Simulation summary

We ran DFT (r2SCAN) on W2CSi [P6_3/mmc] and found that its N(E) within ~0.4 eV of EF is 0.487 states/eV per atom.